Simulation summary

monoclinic InGa4AlP4Sb2 (Cm)
functional: SOGGA
E_f: -0.17 eV per atom